Calculated properties

We ran r2SCAN+rVV10 on Ba2MnS3 (Pnma, orthorhombic) and found that its shear modulus of elasticity is 28 GPa and its tensile modulus is 70 GPa.